Simulation summary

Task: estimate the r²SCAN+rVV10 result for polar o-ZrO2 with 6.25% of the cations replaced by Fe and 1.56% of the O sites left vacant as compensation (relaxed lattice parameters and positions (zero stress), one Zr30Fe2O63 SQS, no configurational averaging).
Answer: mean BEC of Fe 3.76 e, mean BEC of Zr 5.37 e and mean BEC of O -2.68 e